Simulation summary

- ScCo6Ge6 [P6/mmm], (11-22) surface: r²SCAN electron work function 4.43 eV
- 1T-GeTe2 (0001) surface [No. 164]: r²SCAN+rVV10 electron work function 5.10 eV
- La3CSb (10-10) surface [No. 194]: r²SCAN electron work function 2.98 eV
- Y2CdPb3 (130) surface [No. 65]: r²SCAN electron work function 3.86 eV